Ga₂AlN₃ (I-4m2, No. 119) (uniaxial [110] strain of +1.6%) was studied in PBEsol, where its strain energy equals 1.527 meV/atom and its uniaxial stress σ (positive in tension) equals 2.888 GPa. Within PET-MAD-S 1.6 (machine-learned potential), wurtzite indium mononitride (P6₃mc, No. 186) (uniaxial [11-20] strain of -2.4%) is found to have a strain energy of 4.362 meV/atom and a uniaxial stress σ (positive in tension) of -3.800 GPa.